1. H (Pa-3), at 4 GPa: vdW-DF lowest optical phonon frequency at Γ (imaginary shown as negative) 95.49 cm^-1
2. Cs4BeBi2 (R-3m): DFT-r2SCAN lowest optical phonon frequency at Γ (imaginary shown as negative) 20.31 cm^-1
3. tetragonal MoCo (P4/mmm): DFT-PBEsol lowest optical phonon frequency at Γ (imaginary shown as negative) 181.4 cm^-1
4. rhombohedral Hf₂TiN₂ (R3m): PET-MAD-S 1.6 (machine-learned potential) lowest optical phonon frequency at Γ (imaginary shown as negative) 58.83 cm^-1
5. In4AlPAs4 (Imm2), +3% uniaxial strain along [100], other dimensions held: DFT-PBEsol lowest optical phonon frequency at Γ (imaginary shown as negative) 44.89 cm^-1
6. hexagonal ScSi₂ (P6/mmm): DFT-r2SCAN lowest optical phonon frequency at Γ (imaginary shown as negative) 139.8 cm^-1
7. triclinic CuV₂O₆ (P-1): DFT-PBEsol lowest optical phonon frequency at Γ (imaginary shown as negative) 99.45 cm^-1
8. monoclinic CdSnSiO₅ (C2/c), 4 GPa: MACE-MPA-0 (machine-learned potential) lowest optical phonon frequency at Γ (imaginary shown as negative) 28.06 cm^-1
9. orthorhombic FeB₄ (Immm): PET-OMat-S (machine-learned potential) lowest optical phonon frequency at Γ (imaginary shown as negative) 387.4 cm^-1
10. tetragonal Ag₂ScGaSe₄ (I-4): PET-MAD-S 1.6 (machine-learned potential) lowest optical phonon frequency at Γ (imaginary shown as negative) 23.39 cm^-1
11. orthorhombic RbHS (Cmcm), under a pressure of 3 GPa, initially in the Ama2 phase: DFT-PBEsol lowest optical phonon frequency at Γ (imaginary shown as negative) 55.33 cm^-1, mean high-frequency relative permittivity 3.405, n_avg (long-wavelength limit, mean over directions) 1.845
12. tetragonal Pt₂AuIn (P4/mmm): DFT (LDA) lowest optical phonon frequency at Γ (imaginary shown as negative) 96.94 cm^-1
13. WCr2 (Fd-3m): DFT-PBEsol lowest optical phonon frequency at Γ (imaginary shown as negative) 94.96 cm^-1
14. monoclinic TaNbSi₃As (Cm), at the lattice parameters of TaNbAsP₃: DFT-r2SCAN lowest optical phonon frequency at Γ (imaginary shown as negative) 94.15 cm^-1
15. B19 WIr, under biaxial strain of +1.6% in the (001) plane: DFT (LDA) lowest optical phonon frequency at Γ (imaginary shown as negative) 86.74 cm^-1
16. monoclinic Ti₂VGeSi₅ (C2): DFT-PBEsol lowest optical phonon frequency at Γ (imaginary shown as negative) 123.7 cm^-1, electron-phonon mass enhancement parameter λ 0.227, average distance an electron travels between collisions at room temperature 13.43 nm